Computed values

Crystal & Symmetry & Method & Result \\
\hline
Sc$_2$Ti$_2$Sn$_2$O & I4/mmm & PBEsol & c$_{33}$ 204.2 GPa; c$_{44}$ 25.29 GPa; Poisson's ratio (Voigt–Reuss–Hill average) 0.359; v$_L$ (polycrystal) 5.120 km s⁻¹; polycrystalline shear wave velocity 2.404 km s⁻¹; Θ$_D$ (elastic) 308.3 K \\
Na$_3$Ba$_3$SbBi$_2$ & P$\bar{6}$2m & PBEsol & c$_{33}$ 55.39 GPa; c$_{44}$ 23.07 GPa; Poisson's ratio (Voigt–Reuss–Hill average) 0.222; v$_L$ (polycrystal) 3.111 km s⁻¹; polycrystalline shear wave velocity 1.860 km s⁻¹; Θ$_D$ (elastic) 186.5 K \\
TiPtAuCu & I$\bar{4}$m2 & PBEsol & c$_{33}$ 287.0 GPa; c$_{44}$ 91.42 GPa; Poisson's ratio (Voigt–Reuss–Hill average) 0.346; v$_L$ (polycrystal) 4.543 km s⁻¹; polycrystalline shear wave velocity 2.206 km s⁻¹; Θ$_D$ (elastic) 302.7 K \\
Sr$_4$CaZn & P4/mmm & r2SCAN & c$_{33}$ 23.98 GPa; c$_{44}$ 10.64 GPa; Poisson's ratio (Voigt–Reuss–Hill average) 0.268; v$_L$ (polycrystal) 3.101 km s⁻¹; polycrystalline shear wave velocity 1.746 km s⁻¹; Θ$_D$ (elastic) 163.2 K \\
Sc$_4$AsS$_3$ & I4/mmm & PBEsol & c$_{33}$ 251.7 GPa; c$_{44}$ 38.52 GPa; Poisson's ratio (Voigt–Reuss–Hill average) 0.261; v$_L$ (polycrystal) 6.698 km s⁻¹; polycrystalline shear wave velocity 3.808 km s⁻¹; Θ$_D$ (elastic) 482.9 K \\
HfNbCS & P$\bar{6}$m2 & r2SCAN & c$_{33}$ 355.4 GPa; c$_{44}$ 141.1 GPa; Poisson's ratio (Voigt–Reuss–Hill average) 0.236; v$_L$ (polycrystal) 6.260 km s⁻¹; polycrystalline shear wave velocity 3.680 km s⁻¹; Θ$_D$ (elastic) 500.6 K \\
Hf$_2$WAl$_3$ & R$\bar{3}$m & r2SCAN & c$_{33}$ 295.5 GPa; c$_{44}$ 118.4 GPa; Poisson's ratio (Voigt–Reuss–Hill average) 0.220; v$_L$ (polycrystal) 5.466 km s⁻¹; polycrystalline shear wave velocity 3.273 km s⁻¹; Θ$_D$ (elastic) 415.9 K \\
Ru2CoNi2Al5 & P4/mmm & PBEsol & c$_{33}$ 332.5 GPa; c$_{44}$ 122.3 GPa; largest atomic spin magnetic moment 0.439 Bohr magnetons; Poisson's ratio (Voigt–Reuss–Hill average) 0.267; v$_L$ (polycrystal) 6.921 km s⁻¹; polycrystalline shear wave velocity 3.903 km s⁻¹ \\